DFT results

ωB97X-D3(BJ) gives gaseous Mg(SiMe3)2⁺ (doublet, cation of: bis(trimethylsilyl)magnesium) a Hirshfeld charge on Mg of 0.49 e, a Hirshfeld charge on each trimethylsilyl ligand of 0.26 e, a Hirshfeld Nα − Nβ for the Mg atom of 0.12 and a Hirshfeld spin population on each trimethylsilyl ligand of 0.44.